DFT-r2SCAN gives Pt2MnGe (space group Cmcm) a Pt 5d PDOS per atom integrated over occupied states of 9.1, a mean energy of the filled platinum 5d states measured from the Fermi level of -3.83 eV, a Mn 3d PDOS per atom integrated over occupied states of 5.5, a mean energy of the filled manganese 3d states measured from the Fermi level of -3.26 eV, a Ge 4s PDOS per atom integrated over occupied states of 1.5 and a mean energy of the filled germanium 4s states measured from the Fermi level of -9.73 eV. DFT-r2SCAN predicts that monoclinic LuCrOS₂ (space group C2/m, #12) has an O 2p PDOS per atom integrated over occupied states of 4.9, an occupied O 2p band centre relative to the VBM of -4.43 eV, a S 3p PDOS per atom integrated over occupied states of 4.7 and an occupied S 3p band centre relative to the VBM of -3.40 eV. r2SCAN+rVV10 predicts that triclinic C₁₅H₁₃NO₃ (space group P-1, #2) has a C 2p PDOS per atom integrated over occupied states of 2.7, an occupied C 2p band centre relative to the VBM of -5.55 eV, a H 1s PDOS per atom integrated over occupied states of 0.7, an occupied H 1s band centre relative to the VBM of -6.23 eV, an O 2p PDOS per atom integrated over occupied states of 4.3 and an occupied O 2p band centre relative to the VBM of -4.82 eV. DFT-r2SCAN predicts that Ba4Sn9Bi3 (space group P63/mmc) has a Bi 6s PDOS per atom integrated over occupied states of 1.9, a mean energy of the filled bismuth 6s states measured from the Fermi level of -10.78 eV, a Bi 6p PDOS per atom integrated over occupied states of 3.5 and a mean energy of the filled bismuth 6p states measured from the Fermi level of -2.36 eV. r2SCAN+U predicts that tetragonal BaLaFe₂O₆ (space group P4/mmm, #123) has a Ba 5p PDOS per atom integrated over occupied states of 5.9, a mean energy of the filled barium 5p states measured from the Fermi level of -11.25 eV, a La 5d PDOS per atom integrated over occupied states of 1.1, a mean energy of the filled lanthanum 5d states measured from the Fermi level of -3.42 eV, a La 4f PDOS per atom integrated over occupied states of 0.2 and a mean energy of the filled lanthanum 4f states measured from the Fermi level of -2.46 eV. r2SCAN+U gives monoclinic CaLaCrWO₆ (space group Pc, #7) a La 5d PDOS per atom integrated over occupied states of 1.2, an occupied La 5d band centre relative to the VBM of -5.05 eV, a La 4f PDOS per atom integrated over occupied states of 0.2, an occupied La 4f band centre relative to the VBM of -3.81 eV, a Cr 3d PDOS per atom integrated over occupied states of 4.1 and an occupied Cr 3d band centre relative to the VBM of -3.56 eV. DFT-r2SCAN predicts that orthorhombic Ti₂CuSi₄ (space group Cmcm, #63) has a Ti 3d PDOS per atom integrated over occupied states of 3.2, a mean energy of the filled titanium 3d states measured from the Fermi level of -2.15 eV, a Cu 3d PDOS per atom integrated over occupied states of 9.7, a mean energy of the filled copper 3d states measured from the Fermi level of -3.71 eV, a Si 3p PDOS per atom integrated over occupied states of 2.9 and a mean energy of the filled silicon 3p states measured from the Fermi level of -4.06 eV. DFT-r2SCAN predicts that tetragonal Sc₅BS₄ (space group I4/m, #87) has a Sc 3d PDOS per atom integrated over occupied states of 1.9, a mean energy of the filled scandium 3d states measured from the Fermi level of -3.40 eV, a B 2p PDOS per atom integrated over occupied states of 2.8, a mean energy of the filled boron 2p states measured from the Fermi level of -1.64 eV, a S 3p PDOS per atom integrated over occupied states of 4.8 and a mean energy of the filled sulfur 3p states measured from the Fermi level of -5.26 eV. DFT-r2SCAN predicts that tetragonal Sm₂Pd₂Pb (space group P4/mbm, #127) has a Pb 6p PDOS per atom integrated over occupied states of 2.8 and a mean energy of the filled lead 6p states measured from the Fermi level of -2.39 eV. DFT-r2SCAN predicts that orthorhombic Hf₂ZrCoIr₂Al₃ (space group Amm2, #38) has a Hf 5d PDOS per atom integrated over occupied states of 3.0, a mean energy of the filled hafnium 5d states measured from the Fermi level of -2.89 eV, a Zr 4d PDOS per atom integrated over occupied states of 3.0, a mean energy of the filled zirconium 4d states measured from the Fermi level of -2.70 eV, a Co 3d PDOS per atom integrated over occupied states of 8.0 and a mean energy of the filled cobalt 3d states measured from the Fermi level of -1.95 eV. DFT-r2SCAN gives Mg6In5Bi (space group Cmmm) a Bi 6p PDOS per atom integrated over occupied states of 3.9 and a mean energy of the filled bismuth 6p states measured from the Fermi level of -3.28 eV. r2SCAN+rVV10 predicts that orthorhombic USnTe₄ (space group Cmc2₁, #36) has a Te 5s PDOS per atom integrated over occupied states of 1.8, an occupied Te 5s band centre relative to the VBM of -10.89 eV, a Te 5p PDOS per atom integrated over occupied states of 4.2 and an occupied Te 5p band centre relative to the VBM of -2.41 eV. r2SCAN+rVV10 gives W2MoS6 (space group P3m1) a W 5d PDOS per atom integrated over occupied states of 4.9, a Mo 4d PDOS per atom integrated over occupied states of 5.1, an occupied Mo 4d band centre relative to the VBM of -3.77 eV, a S 3p PDOS per atom integrated over occupied states of 4.3 and an occupied S 3p band centre relative to the VBM of -4.08 eV. DFT-r2SCAN predicts that monoclinic Ag₆In₃Al (space group P2₁/m, #11) has an Ag 4d PDOS per atom integrated over occupied states of 9.8, a mean energy of the filled silver 4d states measured from the Fermi level of -5.32 eV, an In 5s PDOS per atom integrated over occupied states of 1.3, a mean energy of the filled indium 5s states measured from the Fermi level of -5.82 eV, an In 5p PDOS per atom integrated over occupied states of 2.4 and a mean energy of the filled indium 5p states measured from the Fermi level of -3.62 eV. DFT-r2SCAN predicts that orthorhombic Y₃Au₂Zn₉ (space group Immm, #71) has an Y 4d PDOS per atom integrated over occupied states of 2.7, a mean energy of the filled yttrium 4d states measured from the Fermi level of -2.22 eV, an Au 5d PDOS per atom integrated over occupied states of 9.7, a mean energy of the filled gold 5d states measured from the Fermi level of -5.05 eV, a Zn 3d PDOS per atom integrated over occupied states of 10 and a mean energy of the filled zinc 3d states measured from the Fermi level of -7.53 eV. r2SCAN+U gives triclinic AgCu₂NiCl₆ (space group P-1, #2) a Cl 3p PDOS per atom integrated over occupied states of 5.6 and a mean energy of the filled chlorine 3p states measured from the Fermi level of -3.07 eV. r2SCAN+rVV10 gives monoclinic Ba₆Bi₂SbAt₃ (space group C2/m, #12) a Ba 5p PDOS per atom integrated over occupied states of 6.0, an occupied Ba 5p band centre relative to the VBM of -13.38 eV, a Bi 6s PDOS per atom integrated over occupied states of 1.8, an occupied Bi 6s band centre relative to the VBM of -8.93 eV, a Bi 6p PDOS per atom integrated over occupied states of 5.0 and an occupied Bi 6p band centre relative to the VBM of -0.39 eV. DFT-r2SCAN predicts that tetragonal Sc₂RuSi₂ (space group P4/mbm, #127) has a Sc 3d PDOS per atom integrated over occupied states of 1.9, a mean energy of the filled scandium 3d states measured from the Fermi level of -2.13 eV, a Ru 4d PDOS per atom integrated over occupied states of 7.5, a mean energy of the filled ruthenium 4d states measured from the Fermi level of -2.17 eV, a Si 3p PDOS per atom integrated over occupied states of 3.1 and a mean energy of the filled silicon 3p states measured from the Fermi level of -3.15 eV. r2SCAN+rVV10 gives BaCu2SnSe4 (space group Ama2) a Ba 5p PDOS per atom integrated over occupied states of 6.0, an occupied Ba 5p band centre relative to the VBM of -13.13 eV, a Cu 3d PDOS per atom integrated over occupied states of 9.8, an occupied Cu 3d band centre relative to the VBM of -1.86 eV, a Sn 5s PDOS per atom integrated over occupied states of 1.3 and an occupied Sn 5s band centre relative to the VBM of -8.46 eV. DFT-r2SCAN gives ErAl2Ge2 (space group P-3m1) an Er 5d PDOS per atom integrated over occupied states of 2.2, a mean energy of the filled erbium 5d states measured from the Fermi level of -3.27 eV, an Al 3p PDOS per atom integrated over occupied states of 1.8, a mean energy of the filled aluminum 3p states measured from the Fermi level of -5.32 eV, a Ge 4s PDOS per atom integrated over occupied states of 1.2 and a mean energy of the filled germanium 4s states measured from the Fermi level of -9.73 eV. r2SCAN+rVV10 gives tetragonal CsCd₄Sb₃ (space group P4/mmm, #123) a Sb 5p PDOS per atom integrated over occupied states of 4.5 and a mean energy of the filled antimony 5p states measured from the Fermi level of -2.34 eV. DFT-r2SCAN gives orthorhombic GdNiGe₃ (space group Cmmm, #65) a Gd 5d PDOS per atom integrated over occupied states of 2.3, a mean energy of the filled gadolinium 5d states measured from the Fermi level of -2.90 eV, a Gd 4f PDOS per atom integrated over occupied states of 7.1, a mean energy of the filled gadolinium 4f states measured from the Fermi level of -5.43 eV, a Ni 3d PDOS per atom integrated over occupied states of 8.9 and a mean energy of the filled nickel 3d states measured from the Fermi level of -2.51 eV. DFT-r2SCAN predicts that InRh3O6 (space group Cmmm) has an In 5s PDOS per atom integrated over occupied states of 0.7, a mean energy of the filled indium 5s states measured from the Fermi level of -5.17 eV, an In 5p PDOS per atom integrated over occupied states of 0.7, a mean energy of the filled indium 5p states measured from the Fermi level of -4.78 eV, a Rh 4d PDOS per atom integrated over occupied states of 7.2 and a mean energy of the filled rhodium 4d states measured from the Fermi level of -2.30 eV. DFT-r2SCAN predicts that tetragonal ZrCu₄Si₂ (space group P4₂/mnm, #136) has a Zr 4d PDOS per atom integrated over occupied states of 3.3, a mean energy of the filled zirconium 4d states measured from the Fermi level of -2.45 eV, a Cu 3d PDOS per atom integrated over occupied states of 9.7, a mean energy of the filled copper 3d states measured from the Fermi level of -3.80 eV, a Si 3p PDOS per atom integrated over occupied states of 3.4 and a mean energy of the filled silicon 3p states measured from the Fermi level of -3.91 eV.